Computed values

[DFT-r2SCAN] PdNb2Se6, sheet: density of electronic states g(E) within roughly 0.2 eV on either side of the Fermi level = 0.153 states/eV per atom
[DFT-PBE] Zr2AlN [P63/mmc], +1.6% biaxial strain in the (0001) plane: density of electronic states g(E) within roughly 0.2 eV on either side of the Fermi level = 0.387 states/eV per atom, elastic strain energy = 7.218 meV per atom, mean in-plane normal stress in the tension-positive convention = 4.284 GPa